## rhombohedral RbNdO2(10-14) on cubic BP(110)
r2SCAN+rVV10 results
work of interfacial separation: 0.360 J/m^2
closest atomic contact across the interface: 3.13 Å
dipole potential step across the interface: -1.26 eV

## cubic K2PtCl6(100) on tetragonal CuInSe2(110), lattice match 2
r2SCAN+rVV10 results
work of interfacial separation: 0.217 J/m^2
closest atomic contact across the interface: 2.59 Å
dipole potential step across the interface: -1.32 eV

## Fm-3m GeTe(110) on I-42d CuGaSe2(101)
r2SCAN+rVV10 results
work of interfacial separation: 0.538 J/m^2
closest atomic contact across the interface: 2.37 Å
dipole potential step across the interface: 0.0145 eV

## AlF3(10−10) (rhombohedral trifluoride type) covered by Ta(110)
r2SCAN+rVV10 results
remark: this method failed a lab check: a work of adhesion's change between two substrates
work of separation (WoS): 1.29 J/m^2
work of adhesion (limited to the metal's work of cohesion): 1.29 J/m^2
wetting angle: 123 deg